First-principles data

formula & space group & case & theory & mean NN distance [Å] & slab thickness d between the centres of the outermost atoms [Å] & smallest interatomic separation [Å] \\
\hline
NaSn$_2$As$_2$(11-20) slab & R-3m & 8.1 Å film & DFT (PBE) & 2.747 & 6.555 & 2.650 \\